DFT results

- Cd1 Mg2 O4 Zn1 [P3m1]: HSEsol calculated E_g 2.16 eV